Q: What does HSE12s give for a neutral Zr interstitial in Zr8C4O [P-4m2] (26-atom cell)?
A: The near-Fermi-level density of states (DOS, window half-width ≈ 0.4 eV) is 0.444 states/eV per atom.

Q: What does rVV10 give for HRhS2 [Pmn21]?
A: The mean atomic volume is 16.3 Å^3/atom.

Task: estimate the SG4 result for the hexagonal Cu5In (10-10) surface [P-62m] (11.9 Å film) (remark: doubtful: it includes the strain energy of another functional's geometry).
Answer: surface energy γ 1.77 J/m2

Q: What does DFT (LDA) give for a neutral Cl monovacancy in cubic rubidium hexachlorotechnetate(IV) (Rb2TcCl6) [Fm-3m] (36-atom cell, from the pure elements)?
A: The E_form is 2.85 eV.

Task: estimate the optPBE-vdW result for the monoclinic Sr3Au2Sn2 (001) surface [C2/m] (22.7 Å film).
Answer: near-Fermi-level density of states (DOS, window half-width ≈ 0.2 eV) 0.711 states/eV per atom

Task: estimate the DFT-PBEsol result for Zn substituting for Al in Co2FeAl [Fm-3m] (1 in 8).
Answer: substitution energy 1.15 eV

Q: What does DFT (r2SCAN) give for the hexagonal ScRuIn (10-10) surface [P-62m] (17.5 Å film)?
A: The near-Fermi-level density of states (DOS, window half-width ≈ 0.2 eV) is 0.641 states/eV per atom.

Task: estimate the DFT (r2SCAN) result for CrFe5Pd2 [I4/mmm] (remark: doubtful).
Answer: near-Fermi-level density of states (DOS, window half-width ≈ 0.4 eV) 0.801 states/eV per atom, spin polarisation of the electronic states near the Fermi level -52.75 % and highest spin moment of any atom 3.220 μB

Task: estimate the DFT (r2SCAN) result for the hexagonal Nb2RuCo3 (10-10) surface [P63/mmc] (8.2 Å film).
Answer: calculated energy band gap 0.00 eV

Task: estimate the WC result for Ru-site Ir (site 1 of 2) in tetragonal Ru2CoNiAl4 [P4/mmm] (1 in 8).
Answer: near-Fermi-level density of states (DOS, window half-width ≈ 0.4 eV) 0.267 states/eV per atom

Q: What does PET-MAD-S 1.6 (machine-learned potential) give for rhombohedral Na2LiWO3F3 [R3]?
A: The B0 is 54 GPa.

Q: What does r2SCAN+SOC give for Ta-site Nb in cubic Ta3W5 [Im-3m] (1 in 12) (remark: doubtful: it includes the strain energy of another functional's geometry)?
A: The substitution energy is 0.15 eV.

Q: What does DFT (LDA) give for the (001) surface of orthorhombic zinc oxide (ZnO) [Pnma] (13.0 Å film) (remark: doubtful: it includes the strain energy of another functional's geometry)?
A: The surface energy γ is 0.79 J/m2.

Q: What does hybrid DFT (HSE06) give for In5Ge [Cmmm] (remark: doubtful: it includes the strain energy of another functional's geometry)?
A: The heat of formation is 0.09 eV per atom.

Q: What does DFT-PBEsol give for Te-site I (site 1 of 2) in monoclinic Cu2CdGeSTe3 [Cm] (1 in 12)?
A: The substitution energy is 0.21 eV.

Task: estimate the DFT-PBEsol result for P-site Ge in monoclinic AgZrPO5 [C2/c] (1 in 4).
Answer: M_tot per cell 1 μB and highest spin moment of any atom 0.186 μB